Computed values

r²SCAN+rVV10 run on a bilayer of H-WSeTe (Se-W-Te from the bottom) in AbA BaB stacking, sites lettered from the bottom, anions in capitals (remark: not checked against measurements) finished: out-of-plane potential difference (top minus bottom, in vacuum) = 1404.7 mV, interlayer charge transfer (electrons moved from the lower to the upper layer) = 3.03 ×10¹² cm⁻²
r²SCAN on HSE06 geometries run on monoclinic zirconia (P21/c), sulfur-for-oxygen substitution (SO), charge +1, spin 1/2, on the O site with 3 Zr at a mean 2.09 Å, about C1 symmetry, nucleus: Zr with 6 O at 2.06 to 2.27 Å and 1 S at 2.45 Å, 2.45 Å from the atom with the most spin (remark: this charge is never the stable one; the isotropic part lacks core polarization; in a test radical the isotropic part was over 25% off the all-electron value) finished: ⁹¹Zr anisotropic hyperfine coupling constant b (A∥ = a + 2b) = -3.15 MHz
r²SCAN+rVV10 run on hydroxylated monoclinic HfO2(-111), with 2.3 terminal OH and 2.3 bridging OH per nm², band of the torsion of OH bonded to Hf (mixed with the motion of the slab's own bonds; one mode per cell) at the reacting site before the step O-H* + SiH3(NSi2H6) → O-SiH3* + disilazane, 1.3 nm² cell (remark: such values missed their lab check in r2SCAN+rVV10; less sure, as it couples to atoms that were held) finished: ν̃_harm = 552 cm^-1
rev-vdW-DF2 run on (0001)-oriented α-Al2O3 with a hydroxylated surface (15.3 bridging OH sites/nm²), band of the O-H stretch of hydrogen-bonded OH bonded to two Al and Ru (the higher in wavenumber of 2 such; one mode per cell) at the reacting site after the step O-H* + Ru(EtCp)2 → O-Ru(EtCp)* + EtCpH, computational cell 1.4 nm² in area (remark: the product may have lower forms) finished: bond length averaged over the stretching bonds = 0.980 angstrom
r²SCAN with semicore states run on amorphous In-Ga-O with In:Ga = 1:5, O atom (bonded to 3 Ga at 1.85 to 2.02 Å), undefected host, quenched structure no. 8 (remark: such values missed their lab check; a learned potential made the glass) finished: ¹⁷O quadrupolar coupling constant C_Q = 6.93 MHz
r²SCAN+rVV10 run on bare Pt(111), C atom (bonded to H and 2 O) of intact adsorbed HCOOH, coverage 0.94 per nm² finished: C–H bond length = 1.09 angstrom, distance from C to its nearest bonded O neighbour = 1.23 angstrom, longest C–O bond length = 1.30 angstrom, height above the topmost non-hydrogen atom of the adsorbate-free surface = 3.1 angstrom
PBEsol on HSE06 geometries run on beta-gallium oxide (C2/m), lithium-for-gallium substitution next to a chlorine-for-oxygen substitution (LiGa–ClO), charge 0, spin 1/2, on the Ga site with 4 O at a mean 1.84 Å and the O site with 3 Ga at a mean 1.91 Å, about C1 symmetry, nucleus: O with 1 Li at 1.88 Å and 2 Ga at 1.89 to 2.00 Å, with the most spin finished: isotropic part of the ¹⁷O hyperfine tensor = -29.8 MHz, ¹⁷O anisotropic hfi parameter (A∥ − a)/2 = -86.3 MHz, ¹⁷O NQCC = -6.65 MHz, Voronoi atomic spin population ρ = 0.568 electrons
RPBE//rev-vdW-DF2 run on *CH3C(CH3)NCH → *CH3C(CH3)N + *CH on the Al-terminated (100) facet of NiAl (remark: a structure isn't fully relaxed) finished: intrinsic activation energy of the surface step, from the adsorbed reactant = 1.00 eV
r²SCAN+rVV10 run on α-cristobalite SiO2(101) with a single-silanol density of 4.9 nm⁻², band of the bend of OH bonded to Hf and Ta (mixed with the Ta-O stretch of OH bonded to Ta; bend of OH bonded to Ta; the higher in wavenumber of 2 such; 2 modes per cell) at the reacting site after the step Ta-O-H* + HfCl4 → Ta-O-HfCl3* + HCl (earlier: TaCl5 binds at O-H and loses Cl as HCl, then H2O replaces the grafted group's Cl with OH, releasing HCl (four times)), computational cell 1.6 nm² in area (remark: not checked against measurements; the product may have lower forms) finished: surface-normal component of the infrared intensity per cell = 26 km/mol
HSE06 at r²SCAN's lattice run on gallium nitride, phosphorus-for-nitrogen substitution next to an arsenic-for-nitrogen substitution (PN–AsN), charge 0, C1 symmetry, local vibrational mode: the highest of 3, mainly a stretch of Ga-P, in a phonon gap (remark: its lab check passed, but had no case like this) finished: ν_harm = 494 cm^-1
RPBE on r²SCAN geometries run on Si0.5Ge0.5(100)-(2×1) with one H on each dimer atom, then O added at 13.1 per nm², recoil ejection of OH from the surface, surface-normal impulse toward the vacuum on all of OH, linked to the slab by 1 O–Si bond, its O located 0.26 Å below the uppermost atom, 1.22 nm² cell at 0 K (remark: not checked against measurements) finished: frozen-fragment dissociation energy for loss of neutral OH = 5.49 eV
HSE06//r²SCAN+rVV10 run on initially bare monoclinic WO3(001), after replacing 3.7 O per nm² by 2 Br each, removal of one surface atom as WO2Br2(g), 1.08 nm² cell (remark: not checked against measurements; an upper bound) finished: lowest removal energy found among the sites, with any ligands supplied by the surface = 2.43 eV
harmonic transition-state theory on rev-vdW-DF2 run on reaction cyclo[C(CH3)CH2CH2CHCH]* → MeCpH* + H* on Hf/N-terminated HfN(100), MeCpH: 1-methylcyclopentadiene (remark: this method missed its lab check on barriers) finished: log₁₀ of the forward rate constant kf (s⁻¹) at 200 °C = 2.3, log₁₀ of the forward rate constant kf (s⁻¹) at 300 °C = 4.3, log₁₀ of the forward rate constant kf (s⁻¹) at 400 °C = 5.7, log10 of the backward rate constant in site⁻¹ s⁻¹ at 300 °C and unit coverages = 3.5
r²SCAN on r²SCAN+rVV10 geometries run on uncovered (111) face of copper, N atom (in C2H6N; bonded to 2 C, and to 2 Cu of the surface) of reacted Sn(NMe2)4 (split into C6H18N3Sn (on Cu) and C2H6N (on Cu)), adsorption density 0.67 nm⁻² (remark: other products may be lower) finished: Bader charge on N in the ground state = -1.14 e, Bader charge on N in the core-hole state, including the charge of the hole = -1.15 e, increase in the adsorbate's Bader electron population with the core hole (an overestimate of the charge transfer) = 0.63
harmonic transition-state theory on RPBE//rev-vdW-DF2 run on the reaction N2O* → NO* + N* on Mo(110) precovered with 1.8 CH2CHCHCH2 per nm², 1.12 nm² cell (remark: the layer rearranges into a higher form than its reference, and a lower one may exist; an adsorbed state may be short-lived; it may split as it lands; the layer has a lower arrangement that the search missed) finished: log₁₀ of the forward rate constant kf (s⁻¹) at 200 °C = 8.7, log₁₀ of the forward rate constant kf (s⁻¹) at 300 °C = 9.5, log₁₀ of the forward rate constant kf (s⁻¹) at 400 °C = 10.0
CCSD(T) with measured sublimation enthalpies run on reaction Ni(tmeda)Cl2(g) + 1/5 (CH3)3CNH2(g) → Ni(s) + 4/5 tmeda(g) + 7/10 C2H4(g) + 3/5 HCN(g) + 2 HCl(g), tmeda: tetramethylethylenediamine finished: ΔH_rxn(298 K) = 2.97 eV